Simulation summary

1. amorphous Ge13As7Se51.2Te28.8: HSE06 (remark: a learned potential made the glass) theoretical gap without tail states 1.825 eV
2. a-Al₂₁.₄Hf₁₃.₂Mg₄.₃O₅₈.₁N₃.₁: r2SCAN (remark: a learned potential made the glass) static k value 13.491
3. a-SiN₁.₃₃₃, Rh incorporated on the Si site, mean over sites: HSE06 (remark: this method missed its lab check in oxides; a learned potential made the glass) vertical transition level (-1 → 0) relative to the valence band maximum 0.69 eV, E_CBM − ε_vert(-1→0) 3.52 eV, vertical transition level (-1 → -2) relative to the valence band maximum 3.51 eV, E_CBM − ε_vert(-1→-2) 0.70 eV, vertical transition level (-2 → -1) relative to the valence band maximum 1.38 eV, E_CBM − ε_vert(-2→-1) 2.84 eV
4. amorphous HfSiO4, interstitial Ni, mean over sites: HSE06 (remark: this method missed its lab check; a learned potential made the glass; only 1 of 6 sites gave a value) vertical transition level (+2 → +3) relative to the valence band maximum -0.74 eV, E_CBM − ε_vert(+2→+3) 6.62 eV